{"compound": "K2PdCl4", "space_group": "P4/mmm", "method": "r²SCAN+rVV10 and r²SCAN", "vibrational frequency with the highest IR intensity [cm-1]": 326, "intensity of the strongest infrared line [km/mol]": 158, "total integrated IR intensity [km/mol]": 468, "highest polar LO phonon frequency [cm-1]": 338}
{"compound": "lanthanum fluoroselenide (LaSeF)", "space_group": "P6̄m2, No. 187", "method": "r2SCAN", "vibrational frequency with the highest IR intensity [cm-1]": 304, "intensity of the strongest infrared line [km/mol]": 559, "total integrated IR intensity [km/mol]": 1161, "highest polar LO phonon frequency [cm-1]": 373}
{"compound": "Mg₂AuInS₄", "space_group": "I4̄2m, No. 121", "method": "r2SCAN", "vibrational frequency with the highest IR intensity [cm-1]": 348, "intensity of the strongest infrared line [km/mol]": 749, "total integrated IR intensity [km/mol]": 2678, "highest polar LO phonon frequency [cm-1]": 389}
{"compound": "Ge₄SeS₃", "space_group": "P1̄, No. 2", "method": "r²SCAN+rVV10 and r²SCAN", "vibrational frequency with the highest IR intensity [cm-1]": 222, "intensity of the strongest infrared line [km/mol]": 788, "total integrated IR intensity [km/mol]": 3636, "highest polar LO phonon frequency [cm-1]": 325}
{"compound": "ferrous thiocyanate (Fe(SCN)₂)", "space_group": "C2/m, No. 12", "method": "r²SCAN+rVV10 and HSE06", "vibrational frequency with the highest IR intensity [cm-1]": 2152, "intensity of the strongest infrared line [km/mol]": 1729, "total integrated IR intensity [km/mol]": 2228, "highest polar LO phonon frequency [cm-1]": 2183}
{"compound": "lutetium sesquioxide (Lu₂O₃)", "space_group": "R3̄c, No. 167", "method": "r2SCAN", "vibrational frequency with the highest IR intensity [cm-1]": 288, "intensity of the strongest infrared line [km/mol]": 1817, "total integrated IR intensity [km/mol]": 3990, "highest polar LO phonon frequency [cm-1]": 609}
{"compound": "Na₂Fe(SO₄)F₃", "space_group": "P2₁/m, No. 11", "method": "r²SCAN+U and HSE06", "vibrational frequency with the highest IR intensity [cm-1]": 981, "intensity of the strongest infrared line [km/mol]": 1111, "total integrated IR intensity [km/mol]": 5224, "highest polar LO phonon frequency [cm-1]": 1269}
{"compound": "MgAl₄S₇", "space_group": "Pmn2₁, No. 31", "method": "r2SCAN", "vibrational frequency with the highest IR intensity [cm-1]": 453, "intensity of the strongest infrared line [km/mol]": 922, "total integrated IR intensity [km/mol]": 5663, "highest polar LO phonon frequency [cm-1]": 534}
{"compound": "magnesium iodate (Mg(IO₃)₂)", "space_group": "P2₁, No. 4", "method": "r2SCAN", "vibrational frequency with the highest IR intensity [cm-1]": 745, "intensity of the strongest infrared line [km/mol]": 1177, "total integrated IR intensity [km/mol]": 4973, "highest polar LO phonon frequency [cm-1]": 864}
{"compound": "chalcopyrite magnesium silicon nitride", "space_group": "I4̄2d, No. 122", "method": "r2SCAN", "vibrational frequency with the highest IR intensity [cm-1]": 738, "intensity of the strongest infrared line [km/mol]": 1204, "total integrated IR intensity [km/mol]": 4303, "highest polar LO phonon frequency [cm-1]": 1014}
{"compound": "NaDyS₂", "space_group": "R3̄m, No. 166", "method": "r2SCAN", "vibrational frequency with the highest IR intensity [cm-1]": 186, "intensity of the strongest infrared line [km/mol]": 1149, "total integrated IR intensity [km/mol]": 1500, "highest polar LO phonon frequency [cm-1]": 312}
{"compound": "Ca₂CoTaO₆", "space_group": "P2₁/m, No. 11", "method": "r²SCAN+U and HSE06", "vibrational frequency with the highest IR intensity [cm-1]": 165, "intensity of the strongest infrared line [km/mol]": 1770, "total integrated IR intensity [km/mol]": 13232, "highest polar LO phonon frequency [cm-1]": 769}